{"formula": "InGaZnO4 (space group R3m) doped with 1.4×10²¹ cm⁻³ Tl on 11.1% of the Zn sites", "case": "crystal with Ga and Zn in separate layers, periodic array of neutral dopants, at the undoped r2SCAN lattice, no spin-orbit coupling", "xc": "r2SCAN", "remark": "the same calculation in HSE06 missed its lab check", "c-axis electron conductivity mass of the pristine host under equivalent rigid-band n-type doping [mₑ]": 0.519, "m*_opt ⊥ c (undoped host, rigid bands, same n) [mₑ]": 0.444}